Computed values

At the optB86b-vdW level, YSeS (P1) (remark: doubtful: it includes the strain energy of another functional's geometry) shows an energy of mixing from YS2 and YSe2 in the C2/m structure of 23.91 meV/atom.